First-principles data

compound  space group  case  functional  remark  result  observed
AlN in the flat-layer P6_3/mmc-type hexagonal structure (planarity imposed), with Ca on 16.7% and Zr on 16.7% of cation sites  -  stress-free, Al32Ca8Zr8N48 SQS supercell, one configuration  GGA-PBEsol  not checked against measurements  cell parameter a 3.488 angstrom; c lattice parameter 4.398 angstrom  -
perovskite-structured SrTiO3  -  I4cm film in (001) orientation, in-plane lattice locked to SrVO3, pseudocubic axes labeled so that a ≤ b  r2SCAN+rVV10  not checked against measurements  lattice parameter along the a axis 3.818 angstrom; lattice constant b 3.818 angstrom; unit cell parameter c 3.986 angstrom; cell volume divided by the number of formula units 58.11 Å3; avg. ∠M–X–M (X = anion linking MX₆ octahedra) 169.9 deg  -
AlN:Lu (33.3 cat%), layered hexagonal structure with the layers fixed flat  -  stress-free, Al32Lu16N48 SQS supercell, one configuration  DFT-LDA  not checked against measurements  cell parameter a 3.461 angstrom; c lattice parameter 4.384 angstrom  -
ZnO (wurtzite), Na content 4.17% and Y content 4.17% of cation sites  -  stress-free, Zn44Na2Y2O48 SQS supercell, one configuration  GGA-PBEsol  not checked against measurements  cell parameter a 3.269 angstrom; c lattice parameter 5.218 angstrom  -
gallium-doped Hf0.5Zr0.5O2 in the polar Pca2_1 phase, Ga on 6.25% of cation sites with compensating V_O on 1.56% of O sites  -  (001) film, -2% epitaxial strain, one Hf15Zr15Ga2O63 SQS supercell  GGA-PBEsol  not checked against measurements  cell parameter a 5.131 angstrom; b 4.923 angstrom; c lattice parameter 5.120 angstrom  -
w-Zn0.67Mg0.33O:Sr with Sr at 8.33% of cation sites  -  stress-free, Zn28Mg16Sr4O48 SQS supercell, one configuration  HSE  not checked against measurements  cell parameter a 3.318 angstrom; c lattice parameter 5.230 angstrom  -
TiO2 in the rutile structure  -  (110) film clamped to the lattice of IrO2, space group Cmm2, the ideal rutile cell's axes a ≤ b  r2SCAN+rVV10  not checked against measurements  lattice parameter along the a axis 4.492 angstrom; lattice constant b 4.492 angstrom; unit cell parameter c 3.161 angstrom; cell volume divided by the number of formula units 31.89 Å3; maximum deviation from 90° of the angles between lattice vectors 0.5 deg  -
anatase TiO2  -  (100) film at 0% biaxial strain, space group I41/amd, the ideal anatase cell's axes  r2SCAN+rVV10  not checked against measurements  lattice parameter along the a axis 3.775 angstrom; lattice constant b 3.775 angstrom; unit cell parameter c 9.528 angstrom; cell volume divided by the number of formula units 33.94 Å3  -
L12 Pt3In  No. 221  -  RPBE  -  unit-cell edge length a 4.077 angstrom  a = 3.992 Å (L1_2)
AlN (wurtzite), Ca content 16.7% and Zr content 16.7% of cation sites  -  (0001) film, +1% epitaxial strain, one Al32Ca8Zr8N48 SQS supercell  r²SCAN  not checked against measurements  cell parameter a 3.343 angstrom; c lattice parameter 5.107 angstrom  -
GaN (wurtzite), Li content 12.5% and Hf content 25% of cation sites  -  stress-free, Ga30Hf12Li6N48 SQS supercell, one configuration  r²SCAN  not checked against measurements  cell parameter a 3.320 angstrom; c lattice parameter 5.144 angstrom  -
AlN:B (4.17 cat%), layered hexagonal structure with the layers fixed flat  -  on a wurtzite-phase (0001) template at +1% epitaxial strain, single quasirandom Al46B2N48 supercell  DFT-LDA  not checked against measurements  cell parameter a 3.098 angstrom; c lattice parameter 4.370 angstrom  -